DFT results

Task: estimate the r2SCAN result for orthorhombic Mg3IrCu [#63].
Answer: EFG tensor eigenvalue Vzz for Ir -6.13 ×10²¹ V/m², ηQ(Ir) 0.07, Ir NQCC (absolute value) 121 MHz and highest nuclear quadrupole resonance frequency of iridium 60.5 MHz

Q: What does r2SCAN+rVV10 give for trigonal KHgInCl6 [#163]?
A: The EFG tensor eigenvalue Vzz for Hg is 2.69 ×10²¹ V/m² and the ηQ(Hg) is 0.00.